Simulation summary

| Formula | Space group | Case | Method | Bulk modulus K [GPa] |
|---|---|---|---|---|
| tetragonal Sc3HfCd4 | P4/mmm, No. 123 | lattice fixed to that of Sc3HfZn4 | MACE-MPA-0 (machine-learned potential) | 152 |
| PdTeSe | Pmn21 | - | r²SCAN | 74 |